Computed values

At the LAK on r2SCAN geometries level, Nb-doped SnO₂ (P42/mnm, 2.08% of Sn sites substituted, 5.7×10²⁰ cm⁻³) (periodically doped with neutral impurities, r2SCAN cell parameters from before doping, excluding SOC) (remark: not checked against measurements; dopant states pin the Fermi level, so the carrier count is an estimate) shows a mean energy of the second-lowest Nb d level in the conduction band (above the valence band edge) of 2.99 eV, a bottom of the second-lowest Nb d level in the conduction band (above the valence band edge) of 2.97 eV, a top of the second-lowest Nb d level in the conduction band (above the valence band edge) of 3.01 eV, a filling of the second-lowest Nb d level in the conduction band of 3 % and a share on Nb of the second-lowest Nb d level in the conduction band of 69 %.